| Formula | Symmetry | System | Theory | Remark | Result |
|---|---|---|---|---|---|
| gas-phase dissociative ionization e⁻ + HfCl4(py) → HfCl4 + pyridine⁺ + 2 e⁻ | - | py: pyridine | ωB97M-V//ωB97X-D3(BJ) | not checked against measurements | thermodynamic threshold (T = 0 K) 10.14 eV |
| Gd-doped wurtzite Al₀.₆₇Sc₀.₃₃N with Gd on 12.5% of cation sites | - | zero external stress, single Al₂₆Sc₁₆Gd₆N₄₈ SQS cell, concerted ferroelectric switching via layered hexagonal geometry | r2SCAN | - | c-axis spontaneous polarization, half the polarization change on switching 98.0 μC cm⁻² |
| nonpolar o-phase (Pbcn) Hf₀.₅Zr₀.₅O₂ (100) film with 5 layers of metal ions and vacuum on both sides | - | 4.9 x 5.7 x 5.2 Å reference cell for hkl, interleaved Hf and Zr planes, uncovered surfaces | r2SCAN+rVV10 | not checked against measurements; the k-mesh can miss a band edge | average bulk-based EA of the two surfaces 2.75 eV |
| reactant complex of the gas-phase reaction Hf(CH3O)3Cp + SiH(NH2)3 → HfH(CH3O)2Cp + Si(NH2)3(OCH3) | - | singlet; second reactant: a molecular model of a hydride on nitride; surface modeled: silicon nitride | PW6B95-D3(BJ)//ωB97X-D3(BJ) | not checked against measurements | enthalpy change from the free reactants at 298 K -44.1 kJ mol⁻¹ |
| electron-induced heterolytic cleavage TiH₃ → TiH₂⁺ + H⁻ with isomerization of the cation in the gas phase | - | - | r2SCAN-D4//ωB97X-D3(BJ) | not checked against measurements | thermodynamic threshold (T = 0 K) 8.75 eV |
| gaseous WO2Et2 | - | name: diethyldioxotungsten | binary-encounter-Bethe (BEB) theory on Hartree-Fock orbitals with an ωB97M-V threshold | not checked against measurements; Hartree-Fock's electronic state may differ from DFT's | kiz (Maxwellian, Te = 2 eV) 1.8e-16 m³/s; kiz (Maxwellian, Te = 3 eV) 1.9e-15 m³/s; kiz (Maxwellian, Te = 5 eV) 1.6e-14 m³/s; kiz (Maxwellian, Te = 10 eV) 9.8e-14 m³/s |
| rutile GeO₂ | P4₂/mnm | complex of an interstitial H atom and a Ge vacancy, charge -3, atom: O with 2 Ge at 1.76 Å, 2.0 Å from the defect | PBEsol ΔSCF on r2SCAN geometries | such values missed their lab check | EB(O 1s) − EB(O 1s, perfect crystal) -2.49 eV |
| dipolar dissociation (DD) channel e⁻ + HfCl₃(O₂CH) → [O₂CH]⁻ + [HfCl₃]⁺ + e⁻ (gas phase) | - | - | ωB97M-V//ωB97X-D3(BJ) | not checked against measurements | thermodynamic threshold (T = 0 K) 9.97 eV |
| HfO₂/SiO₂/Si(001) | - | Si atom (bonded to 1 O at 1.64 Å and 3 Si at 2.33 to 2.44 Å; 0.6 Å into the Si from the Si/SiO2 interface at the channel's lower face) in a stack | HSE06 | one small model of the interface | ground-state intrinsic atomic orbital (IAO) charge on the silicon atom 0.59 e |
| low-cristobalite SiO₂(101) with 4.9 single silanol groups per square nanometre | - | reaction O-SiPh(OMe)2* + H2O → O-SiPh(OH)(OMe)* + MeOH (co-reactant's ligand exchange; following O-H* + SiPh(OMe)3 → O-SiPh(OMe)2* + MeOH; the grafted Si is bonded to one O of the surface), slab model with a 1.63 nm² lateral cell | transition-state theory on HSE06-D3(BJ)//r2SCAN+rVV10 | r2SCAN+rVV10 missed its lab check on barriers; a higher saddle may lie on the way | decadic logarithm of the rate per available site in 1/s, from the gas phase over the barrier, at 1 Torr and 100 °C -7.4; decadic logarithm of the rate per available site in 1/s, from the gas phase over the barrier, at 1 Torr and 200 °C -5.8; decadic logarithm of the rate per available site in 1/s, from the gas phase over the barrier, at 1 Torr and 300 °C -4.7; decadic logarithm of the rate per available site in 1/s, from the gas phase over the barrier, at 1 Torr and 400 °C -3.9; log10[k(100 °C)/s⁻¹], starting from the adsorbed state -6.5; log10[k(200 °C)/s⁻¹], starting from the adsorbed state -2.8 |
| hydroxylated monoclinic HfO₂(-111) surface (2.3 terminal OH/nm², 2.3 bridging OH/nm²) | - | I atom (bonded to Hf of the surface; accepting an H bond from O) of reacted HfI4 (split into HfI3 (on Hf and O) and I (on Hf)), adsorbed at an areal density of 0.76/nm² | r2SCAN ΔSCF on r2SCAN+rVV10 geometries | not checked against measurements; other products may be lower | I 3d5/2 core-electron binding energy shift (ΔCEBE) relative to I bound to Hf in an isolated HfI₄ molecule -2.92 eV; initial-state I 3d5/2 chemical shift referenced to Hf-bonded I in the free HfI₄ molecule -2.00 eV; I 3d5/2 BE shift due to final-state effects, referenced to I bound to Hf in HfI₄ vapor -0.92 eV |
| amorphous phase of In-Ga-Zn-O with 2:2:1 cation stoichiometry | - | Ga atom (bonded to 5 O; 3.93 Å from the defect) at interstitial H (charge -1; as H on metal; nearest metals Zn at 1.6 Å, In at 1.9 Å, In at 3.0 Å, Zn at 3.3 Å and Zn at 3.3 Å) | LAK on r2SCAN geometries | such values missed their lab check; a learned potential made the glass; usually not the lowest form at this charge; includes a lasting rearrangement of the glass | gallium-71 quadrupolar coupling C_Q -5.1 MHz |
| Cu2O(100) with 5.6 bridging OH per nm² (a model of copper's native oxide) | - | full inhibitor layer of 3-hexyne (bound by hexyne + H* → C6H11*), 1.43 nm² cell, 2.8 molecules per nm² | rev-vdW-DF2//r2SCAN+rVV10 | r2SCAN+rVV10 missed its lab check on layers' densities and losses; this layer may not form | layer-averaged reaction energy per molecule -1.57 eV; ΔEr of re-attaching the weakest-held molecule -1.63 eV |
| bare Cu(111) | - | ordered monolayer of the phosphonic acid C11H26NO3P (R-PO(OH)2 → RPO3H* + ½ H2, R = 11-aminoundecyl), 3.64 molecules per nm², 1 per cell | rev-vdW-DF2 | this kind of calculation missed its lab check; such tilts were far too large | tilt angle of the tails relative to the surface normal 53 deg |
| gas-phase dissociative electron attachment e⁻ + SiH2(SiMe3) → SiH2⁻ + SiMe3 | - | - | r2SCAN-D4//ωB97X-D3(BJ) | not checked against measurements | thermodynamic threshold (T = 0 K) 1.38 eV |
| the gas-phase reaction SiHMe(OEt)2 + HF → SiHF(OEt)2 + CH4 | - | - | r2SCAN-D4//PBE0-D3(BJ) | not checked against measurements; the barrier from the reactants' complex may be much higher | single-step enthalpy of the transition state relative to separated reactants at 298 K 108.1 kJ mol⁻¹ |
| orthorhombic NiSi | Pnma | interstitial N atom, P_N₂ = 1 bar, solid solution only, compounds not considered | PBEsol on rescaled r2SCAN geometries | not checked against measurements | log₁₀ solubility of N (N/host atomic ratio) at 100 °C -28.6; log₁₀ solubility of N (N/host atomic ratio) at 400 °C -18.1; log₁₀ solubility of N (N/host atomic ratio) at 800 °C -13.1 |
| isolated neutral Si–Pd atom pair | - | lowest state found, E_int/Vnn, with Vnn the nuclear repulsion energy | scalar-relativistic r2SCAN | not checked against measurements | screening function at an interatomic distance of 1.1 Å 0.00696; screening function at an interatomic distance of 1.2 Å 0.00452; screening function at an interatomic distance of 1.3 Å 0.00285; screening function at an interatomic distance of 1.4 Å 0.00169; screening function at an interatomic distance of 1.5 Å 0.000851; screening function at an interatomic distance of 1.6 Å 0.000259 |
| sapphire (Al₂O₃) | - | Al vacancy, charge -3, atom: O with 3 Al at 1.76 to 1.85 Å, 2.1 Å from the defect | r2SCAN ΔSCF | such values missed their lab check | EB(O 1s) − EB(O 1s, perfect crystal) -2.01 eV; initial-state contribution to the O 1s core-level shift relative to the perfect crystal -2.21 eV; final-state relaxation contribution to the O 1s BE shift from the perfect-lattice value 0.20 eV |
| reaction Ru(C₆H₆)(g) + e⁻ → Ru⁻(g) + C₆H₆⁺(g) + e⁻ | - | - | B2GP-PLYP-D3(BJ)//ωB97X-D3(BJ) | not checked against measurements; an atom's spin-orbit lowering may be too small | thermodynamic threshold (T = 0 K) 10.37 eV |
| hydrogen interstitial defect in a-Ga-Zn-O, Ga/Zn = 2/1 | - | +1 charge state, OH with O bonded to Ga×2 (1.84/1.92 Å), d(H···O) = 1.68 Å to the next O | r2SCAN | a learned potential made the glass; this method's wavenumbers just missed their lab check | harmonic vibrational frequency of the O-H stretch 3154 cm⁻¹; r(O–H) 0.993 angstrom; H Bader charge 0.64 e |
| Pt impurity at the coincidence-matched Cu(111)/Ta(110) (bcc) heterointerface | - | one impurity atom per 0.78 nm², near-coincidence match of 14:10 surface cells, in-plane rotation 10.2°, misfit accommodated by straining the tantalum 3.1% and -2.7% | r2SCAN | not checked against measurements; an idealized interface, with no sites tried inside the Ta | energy change on moving the solute from a substitutional site in bulk Cu to the most stable segregation site -0.73 eV |
| heavily doped InP (F-43m) with 3.12% substitution of P by Ge ([Ge] = 6.1×10²⁰ cm⁻³) | - | without spin-orbit coupling, r2SCAN+rVV10 cell size and shape kept as before doping, periodically spaced neutral dopants | HSE06 on r2SCAN geometries | this method missed its lab check | Moss–Burstein shift from rigid-band doping of the pure host to the same hole concentration 0.337 eV; hole optical mass from rigid-band filling of the pure host to the same carrier concentration 0.496 m₀; unscreened intraband plasma energy ħω_p of the dopant-free host with the Fermi level rigidly shifted to the same hole density 1.31 eV |
| amorphous In-Ga mixed oxide with a molar In-to-Ga ratio of 1:1 | - | In atom (bonded to 5 O at 2.06 to 2.19 Å), pristine, quenched model 4 | HSE06 on r2SCAN geometries | such values missed their lab check, which had only other elements; a learned potential made the glass | C_Q (e²qQ/h) of ¹¹⁵In 276 MHz |
| interstitial proton attached to O at the 180° domain wall lying in the (010) plane of the polar o-phase (Pca2₁) of HfO₂ | - | tetragonal order parameter reversed, polar layers unshifted, local Pbca symmetry, defect charge +1, position (0.25, 0.75, 0.25) in the nonpolar reference cell, O site with CN = 3, one defect per 53 Å² of DW | LDA on r2SCAN+rVV10 geometries | not checked against measurements; uncorrected for its images' field, which can attract the wall | binding energy of the defect to the domain wall, positive for attraction 0.012 eV; magnitude of ΔE between the domains on either side of the wall 0.001 eV |
| wurtzite GaN | - | complex of a Ga vacancy and a B dopant on a Ga site, charge -2, spin 1/2, about C1 symmetry, nucleus: N with 1 B at 1.66 Å and 3 Ga at 1.99 to 2.00 Å, 2.5 Å from the atom with the most spin | HSE06 | - | p contribution to the site's PAW-sphere spin magnetisation 0.047 electrons |
| clean (110) facet of Mo | - | reaction Hf(NMe2)4 → Hf(NMe2)3* + NMe2* (Hf(NMe2)4 = tetrakis(dimethylamido)hafnium) at a full inhibitor layer of acetylacetone (enol) (bound by Hacac → C5H7O2* + ½ H2; 3.3 per nm²), less one molecule per cell,, 1.54 nm² of surface per supercell | rev-vdW-DF2//r2SCAN+rVV10 | not checked against measurements; an unconfirmed saddle | transition-state level, with the zero of energy at the separated reactants 0.72 eV; activation energy from the adsorbed state 1.38 eV; change in transition-state energy on inhibition, inhibited minus uninhibited, most favourable site on each surface 3.46 eV |
| Mo(NH₂)F₂*-to-Mo(HF)(NH)F* conversion on Mo/N-terminated beta-Mo₂N(001) | - | - | optB88-vdW//rev-vdW-DF2 | the same calculation in rev-vdW-DF2 missed its lab check | intrinsic activation energy of the surface step, from the adsorbed reactant 1.54 eV |
| clean (0001) facet of Ru | - | reaction MoO2Cl2 → MoO2Cl* + Cl*, surface cell area 1.01 nm², p = 10 Pa | transition-state theory on rev-vdW-DF2//r2SCAN+rVV10 | this method missed its lab check on sticking probabilities; an upper limit; no saddle was found; the adsorbed molecule has a nearly broken bond | log10 of the net turnover frequency in s⁻¹ at 150 °C, neglecting competing reactions 4.3; log10 of the net turnover frequency in s⁻¹ at 250 °C, neglecting competing reactions 4.2; log10 of the net turnover frequency in s⁻¹ at 350 °C, neglecting competing reactions 4.2; log10 of the net turnover frequency in s⁻¹ at 450 °C, neglecting competing reactions 4.1 |
| abstraction reaction TiCl₄ + SiCl₃ → TiCl₃ + SiCl₄ in the gas phase | - | - | r2SCAN-D4//ωB97X-D3(BJ) | the same calculation in ωB97M-V missed its lab check on transition metals' reaction enthalpies | ΔH_rxn at 298 K -43.4 kJ mol⁻¹ |
| a-InGaZnO₄ cooled at a rate of 3 × 10¹² K/s | - | O atom (bonded to 1 In and 3 Zn; 3.76 Å from the defect) at interstitial H (charge -1; as a hydroxyl; nearest metals Ga at 2.4 Å, Ga at 2.5 Å, Zn at 2.5 Å, Ga at 2.8 Å and In at 2.8 Å) | LAK on r2SCAN geometries | such values missed their lab check; a learned potential made the glass; the structure isn't a minimum in HSE06; metals trap two of the electrons, and in HSE06 such forms are almost never as stable as charge +1; includes a lasting rearrangement of the glass | ¹⁷O quadrupolar coupling constant C_Q -2.38 MHz |
| Ni(cyclo[CCHCHCHCH])(CH2CHCH2) adsorbed on Si-terminated NiSi2(111) | - | - | rev-vdW-DF2 | - | d(Ni_ads–Si_surf), shortest 2.25 angstrom; nearest-neighbour distance from adsorbate Ni to surface Ni 2.57 angstrom; d(C_ads–Si_surf), shortest 1.87 angstrom; longest intra-adsorbate Ni-C bond length 2.20 angstrom; maximum C–C bond distance in the adsorbate 1.53 angstrom |